* Sr2La3Co4FeO15 (R3m): hybrid DFT (HSE06) largest unsigned sphere-projected magnetic moment among iron sites 3.71 μB, largest unsigned sphere-projected magnetic moment among cobalt sites 1.91 μB, largest unsigned sphere-projected magnetic moment among oxygen sites 0.12 μB
* Nb2W (I4/mmm, #139): DFT (r2SCAN) width of the energy range where the principal components of Re ε differ in sign 0.00 eV, average interband ε₂ between 800 and 2500 nm 32
* Mn3Pd2Te8 (C2/m, #12): hybrid DFT (HSE06) calculated band gap 0.00 eV
* Ba2MgThSe5 (Cmc21, #36): r²SCAN+rVV10 number of 5p electrons per barium atom in filled states 6.0, occupied Ba 5p band center relative to the valence band maximum -12.06 eV, number of 6d electrons per thorium atom in filled states 2.3, number of 5f electrons per thorium atom in filled states 0.6, occupied Th 5f band center relative to the valence band maximum -1.07 eV, number of 4p electrons per selenium atom in filled states 5.1